Simulation summary

Pt3SeS5, sheet | PET-MAD-S 1.6 (machine-learned potential) (remark: doubtful: the cell and its end members may not have kept one structure) | energy of mixing from PtSe2 and PtS2 as such sheets 5.474 meV/atom